rhombohedral Zr3N2 (R-3c), neutral Vac_N center, 30-atom supercell by DFT-r2SCAN => mean outward shift of the defect site's first shell of neighbours 0.055 Å, largest shift of a host atom 0.060 Å
Ti2MoGe2Si4 (C222), (001) surface, 6.5 Å film by DFT-r2SCAN => calculated band gap 0.00 eV
orthorhombic Hf3ZrCo2 (Pmc2_1), Au_Co center (next to 5 Hf and 2 Zr), substitution level 1/8 by DFT-HSE06 => density of states within about 0.4 eV of the Fermi level 0.499 states/eV per atom
orthorhombic La4SbN2 (Cmcm) by DFT-PBEsol => lattice constant a 4.000 Å, lattice constant b 12.63 Å, lattice constant c 12.96 Å
triclinic Sn5Ge3Si4 (P1), neutral Vac_Si center (next to 1 Si and 3 Sn), 24-atom supercell by optB88-vdW => calculated gap between filled and empty levels 0.000 eV
tetragonal NbWMo2Si8 (I4/mmm), neutral Vac_Si center (next to 4 Mo, 5 Si and 1 W), 24-atom cell, μi = μi(pure element) by DFT-r2SCAN => defect formation energy 3.09 eV
monoclinic Ta4ScV7 (P2/m), well-separated dopants by DFT-HSE06 (remark: doubtful: it includes the strain energy of another functional's geometry) => interaction energy of the pair (negative for attraction) -0.046 eV
monoclinic Rb2BaCd2Se3S (Cm) by PET-MAD-S 1.6 (machine-learned potential) => elastic Debye temperature 155.8 K
cubic LaYIrZn (F-43m), Lu_La center, substitution level 1/8 by DFT-PBEsol => lattice constant a 7.023 Å, mean distance from the doped site to its 8 nearest neighbours 2.911 Å, change in volume per atom -1.357 %
rhombohedral LaAu4AgGa2 (R-3m), Pd_Ag center, substitution level 1/4 by r2SCAN+SOC => density of states within about 0.4 eV of the Fermi level 0.365 states/eV per atom
tetragonal Pt3Cu2Al3 (P4mm) by TM => density of states within about 0.4 eV of the Fermi level 0.371 states/eV per atom
tetragonal Fe2Co (I4/mmm), Mn_Co center, substitution level 1/9 by DFT-r2SCAN => lattice constant a 2.839 Å, lattice constant c 8.579 Å, mean distance from the doped site to its 8 nearest neighbours 2.482 Å, change in volume per atom -0.069 %
InSbSe (Pm), sheet, 2 layers by HSE06+D3 => cleavage energy 0.21 J/m²
trigonal Ru2Co3Ni(11-20) (P3m1), 6.5 Å slab by DFT-HSE06 (remark: doubtful: the cells may be in different spin or electronic states, so their differences needn't come from the stated change) => density of states within about 0.2 eV of the Fermi level 0.348 states/eV per atom, spin polarisation near the Fermi level 14.16 %
H2MnOCl2 (Pnma), (100) surface, 4.4 Å film by DFT-HSE06 => largest spin moment on one atom 4.415 μB
tetragonal Ti2Ga5 (P4/mbm), neutral Ti_Ga center (site 1 of 2), Ga-rich limit, 42-atom supercell by DFT-r2SCAN => defect formation energy 2.49 eV